Calculated properties

compound & case & method & remark & result \\
\hline
reduced-density amorphous InGaZnO$_4$ (ρ = 5.24 g cm⁻³) & O atom (bonded to 2 In and 2 Zn; 3.08 Å from the defect) at an O vacancy (charge 0; the missing O was bonded to 2 In and 1 Ga; nearest metals In at 1.7 Å, In at 1.8 Å, Ga at 2.2 Å, Ga at 2.9 Å and In at 3.4 Å) & LAK on r²SCAN geometries & such values missed their lab check; a learned potential made the glass & quadrupole coupling C_Q of ¹⁷O 2.78 MHz \\
NH$_2$-functionalized (101) face of α-cristobalite SiO$_2$ (4.9 groups/nm²) & band of the Si-N stretch of NH bonded to Hf and Si (mixed with the motion of the slab's own bonds; bend of NH bonded to Hf and Si; one mode per cell) at the reacting site after the step N-H* + Hf(NEtMe)4 → N-Hf(NEtMe)3* + HNEtMe, 1.6 nm² surface cell & PBEsol & one of several forms of this termination; the product may have lower forms & mean length of the stretching bonds 1.700 Å \\
amorphous HfO$_2$ with 6.7×10¹⁴ OH/cm² & (cyclopentadienyl)tris(dimethylamido)hafnium adsorbed on a full inhibitor layer of bis(dimethylamino)dimethylsilane (bound by SiMe2(NMe2)2 + H* → SiC4H12N* + C2H7N; 1.7 per nm²), less one molecule per cell,, 1.19 nm² supercell, gas pressure 10 Pa & transition-state theory on ωB97M-V//r²SCAN+rVV10 & not checked against measurements; one patch of a glass that a learned potential made; with estimated vibrations & log10 of the equilibrium fractional coverage by the intact molecule, ignoring reactions (250 °C) -0.9 \\